First-principles data

As measured, Al (Fm-3m) has a mean surface energy of 1.08 J/m² (polycrystal).
Task: estimate the PBEsol result for a (354) slab of cubic Al (Fm-3m) (unreconstructed (111) vicinal) (remark: not checked against measurements).
Answer: surface energy γ 1.09 J m-2

Task: estimate the rev-vdW-DF2 result for the bond scission step MoO2NCl* → MoO2Cl* + N* on the Mo/N-terminated (001) facet of β-Mo2N (remark: this method missed its lab check).
Answer: activation energy from the adsorbed reactant 0.87 eV

Task: estimate the rev-vdW-DF2//r2SCAN+rVV10 result for the etch step (*O)3Ge(OH) + HCl(g) → (*O)3GeCl + H2O(g) (HCl replacing OH; Ge in place of the reacting Si atom) on α-cristobalite SiO2(101) with 4.9 single silanols per nm² (1.63 nm² cell) (remark: r2SCAN+rVV10 missed its lab check on barriers).
Answer: ΔE‡ relative to the adsorbed reactants 0.49 eV, energy of the transition state with respect to the infinitely separated reactants 0.12 eV and reverse barrier from the adsorbed products 0.57 eV

Q: What does r2SCAN-D4/SMD//B3LYP-D4 give for the aqueous cleavage of the Si-O bond of Si(CH3)-O at a corner of the cage Si4O6, whose other corners bear H (a cluster model of a low-k organosilicate) by HF with H3O⁺ (extra explicit H2O: 3, etchant: 1 mol/L, preassociated, mechanism: associative) (remark: this method missed its lab check; the change with temperature is unreliable)?
A: The decadic logarithm of the Eyring–Polanyi rate per bond in s⁻¹ at 80 °C with the pre-formed etchant complex at 1 mol dm⁻³ is 0.7.

Task: estimate the rev-vdW-DF2 result for CH3NCH2 on Al-terminated gamma-TiAl(110).
Answer: change in zero-point energy upon adsorption 0.02 eV, Bader charge on the adsorbate (net) -1.54 e, adsorption-induced work function change at a coverage of one adsorbate per 1.37 nm² -0.44 eV and highest-frequency harmonic mode of the adsorbate 2959 1/cm

Task: estimate the CCSD(T)//ωB97X-D3(BJ) result for the gas-phase dissociative electron attachment e⁻ + SiCpMe2 → SiMe2 + Cp⁻ (remark: not checked against measurements).
Answer: thermodynamic threshold energy at 0 K 0.21 eV

Q: What does ωB97M-V//ωB97X-D3(BJ) give for gaseous GaCl2(dmae) (name: dichloro(2-dimethylaminoethoxo)gallium)?
A: The Ga 4s character of the excess-electron orbital in the rearranged anion is 34 %, the Ga 4p character of the excess-electron orbital in the rearranged anion is 26 %, the Cl 3p character of the excess-electron orbital in the rearranged anion is 23 %, the O 2p character of the excess-electron orbital in the rearranged anion is 6 %, the fraction of the rearranged anion's excess-electron orbital lying outside the occupied free-atom shells is 6 % and the r_rms of the excess-electron orbital (rearranged anion) is 2.0 Å.

Task: estimate the HSE06 result for an O vacancy close to the o-Hf0.5Zr0.5O2(100)/a-SiO2 heterointerface (3.0 Å into the orthorhombic Hf0.5Zr0.5O2 layer from interface 2, coordinated by 2 Hf plus 1 Zr) (remark: one site in one model).
Answer: net spin magnetic moment in charge state 0 0.00 Bohr magnetons and closest Hf···Zr approach across the vacancy at charge state 0 3.47 Å

Task: estimate the rev-vdW-DF2 result for ring fragment cyclo[CH2CH2CH2CH2CH] adsorbed on the Si-terminated CoSi2(111) facet (remark: this method missed its lab check).
Answer: formation energy with CH4(g) and H2(g) as reference states 3.26 eV

Task: estimate the B2GP-PLYP-D3(BJ)//ωB97X-D3(BJ) result for the gas-phase dissociative ionization e⁻ + ZrCp2Me → ZrCpMe⁺ + Cp + 2 e⁻ (remark: not checked against measurements).
Answer: thermodynamic threshold energy at 0 K 10.64 eV

Q: What does DD-PBE0 give for a-InGaZnO (In:Ga:Zn = 3:1:1) with one O atom replaced by Cl (mean over sites, Fermi level at the conduction band minimum, against ½Cl2 and ½O2) (remark: a learned potential made the glass; not checked against measurements; the sites that gave a value needn't be typical; some sites trap no further electrons; some of its traps are shallow in r2SCAN, and may ionise in a larger cell)?
A: The E_f (q = -1) is 2.97 eV.

Task: estimate the CCSD(T)//ωB97X-D3(BJ) result for the gas-phase dissociative electron attachment e⁻ + SiEt(OMe)2 → Si(OMe)2 + C2H5⁻ (remark: not checked against measurements).
Answer: thermodynamic threshold energy at 0 K 1.73 eV